First-principles data

Within GGA-PBEsol, A15 Ta<sub>3</sub>Sn (-1.5% uniaxial strain along [111]) (remark: without LO-TO splitting) is found to have a top zone-centre optical mode of 191 cm^-1.
Within HSE, titanium nitride (+2% biaxial strain in the (111) plane, other dimensions held) (remark: without LO-TO splitting) is found to have a top zone-centre optical mode of 510 cm^-1.
Within r²SCAN, the scandium aluminum nitride Sc<sub>4</sub>AlN<sub>5</sub> (I4/m) (remark: without LO-TO splitting) is found to have a top zone-centre optical mode of 610 cm^-1.
Within PET-OMat-S (machine-learned potential), intermetallic NbPd<sub>2</sub> (Immm) (remark: without LO-TO splitting) is found to have a top zone-centre optical mode of 186 cm^-1.
Within r²SCAN, NaBrF<sub>2</sub> (P6<sub>3</sub>/mmc) (at 12 GPa) (remark: without LO-TO splitting) is found to have a top zone-centre optical mode of 597 cm^-1.
Within rev-vdW-DF2, BTe (P-3m1) (remark: without LO-TO splitting) is found to have a top zone-centre optical mode of 990 cm^-1.
the yttrium cobalt hydride YCoH<sub>6</sub> (R-3m) was studied in GAM (remark: without LO-TO splitting), where its top zone-centre optical mode equals 1871 cm^-1.
Si<sub>3</sub>C<sub>2</sub> (Cm) was studied in GGA-PBEsol (remark: without LO-TO splitting), where its top zone-centre optical mode equals 979 cm^-1.
Within r²SCAN+rVV10, tin monoxide (Pmn2<sub>1</sub>) (-1% biaxial strain in the (001) plane) (remark: without LO-TO splitting) is found to have a top zone-centre optical mode of 533 cm^-1.
Within HSE12s, CaMg (Pm-3m) (remark: without LO-TO splitting) is found to have a top zone-centre optical mode of 201 cm^-1.
AlBNAs (Pmm2) was studied in PET-MAD-S 1.6 (machine-learned potential) (remark: without LO-TO splitting), where its top zone-centre optical mode equals 759 cm^-1.
Within GGA-PBEsol, PbTiTeO<sub>6</sub> (P312) (remark: without LO-TO splitting) is found to have a top zone-centre optical mode of 657 cm^-1.
the rhodium nickel germanide Rh<sub>2</sub>NiGe (P4/mmm) was studied in HSE (remark: without LO-TO splitting), where its top zone-centre optical mode equals 287 cm^-1.
intermetallic WZnAl<sub>2</sub> (I-4m2) (-2% biaxial strain in the (001) plane) was studied in r²SCAN (remark: without LO-TO splitting), where its top zone-centre optical mode equals 398 cm^-1.
the calcium gold bismuth phosphide Ca<sub>4</sub>Au<sub>2</sub>BiP (P2/m) was studied in r²SCAN (remark: without LO-TO splitting), where its top zone-centre optical mode equals 232 cm^-1.
the indium gallium phosphide InGa<sub>3</sub>P<sub>4</sub> (R3m) was studied in PET-OMat-S (machine-learned potential) (remark: without LO-TO splitting), where its top zone-centre optical mode equals 367 cm^-1.
intermetallic Na<sub>4</sub>BaBi<sub>2</sub> (R-3m) was studied in PET-MAD-S 1.6 (machine-learned potential) (remark: without LO-TO splitting), where its top zone-centre optical mode equals 189 cm^-1.
AgAlSO<sub>5</sub> (C2/c) was studied in GGA-PBEsol (remark: without LO-TO splitting), where its top zone-centre optical mode equals 1091 cm^-1.
Within PET-OMat-S (machine-learned potential), Er<sub>4</sub>PSb<sub>3</sub> (Cmmm) (remark: without LO-TO splitting) is found to have a top zone-centre optical mode of 226 cm^-1.
the potassium tantalum arsenide KTaAs<sub>2</sub> (I-42d) was studied in GGA-PBEsol (remark: without LO-TO splitting), where its top zone-centre optical mode equals 296 cm^-1.
Within GGA-PBEsol, rhombohedral lanthanum gallate (R-3c) (-1% uniaxial strain along [0001]) (remark: without LO-TO splitting) is found to have a top zone-centre optical mode of 700 cm^-1.
V2Au (C2/m) (-2.4% uniaxial strain along [001], other dimensions held) was studied in GGA-PBEsol (remark: without LO-TO splitting), where its top zone-centre optical mode equals 322 cm^-1.
Within MACE-MPA-0 (machine-learned potential), Ga3AlN3As (P3m1) (remark: without LO-TO splitting) is found to have a top zone-centre optical mode of 640 cm^-1.
Within WC, AgCuHgSnS4 (I-4) (remark: without LO-TO splitting) is found to have a top zone-centre optical mode of 331 cm^-1.